Calculated properties

1. In$_2$SeS (space group P-6m2, no. 187), (0001)-plane biaxial strain: -0.75%: PBE+D3(BJ) volume 27.6 Å³/atom
2. TaNbN$_2$ (space group P-6, no. 174): DFT (PBE) volume 11.5 Å³/atom
3. BiSbS$_2$ (space group P3m1, no. 156): PBE+D3(BJ) volume 25.6 Å³/atom
4. NdNiGe$_3$ (space group Cmmm, no. 65): DFT (PBE) volume 19.1 Å³/atom